Al2As3In4Sb3 [#115], -2.4% equibiaxial strain in (001) by M08-HX -> strong-absorption edge at α = 10 × 10⁴ cm⁻¹ 3.746 eV, reflectivity R(λ = 589 nm) 22.41 %, real refractive index (589 nm) 2.798, real refractive index (193 nm) 4.089, 193 nm extinction coefficient 2.464
AgAlGeS4 [#82], uniaxially strained by +2% along [001], zero transverse strain by TASK -> strong-absorption edge at α = 10 × 10⁴ cm⁻¹ 3.343 eV, reflectivity R(λ = 589 nm) 16.21 %, real refractive index (589 nm) 2.348, 589 nm extinction coefficient 0.000, real refractive index (193 nm) 2.596, 193 nm extinction coefficient 1.381
FHZn [#31] by LAK -> strong-absorption edge at α = 10 × 10⁴ cm⁻¹ 4.012 eV, reflectivity R(λ = 589 nm) 10.92 %, real refractive index (589 nm) 1.987, 589 nm extinction coefficient 0.000, real refractive index (193 nm) 1.734, 193 nm extinction coefficient 0.684
ordered Mg0.5Cd0.5S0.75Se0.25 [#160], cell parameters taken from Mg2Zn2S3Se by DFT-r2SCAN -> strong-absorption edge at α = 10 × 10⁴ cm⁻¹ 4.189 eV, reflectivity R(λ = 589 nm) 16.13 %, real refractive index (589 nm) 2.342, 589 nm extinction coefficient 0.000, real refractive index (193 nm) 2.713, 193 nm extinction coefficient 1.490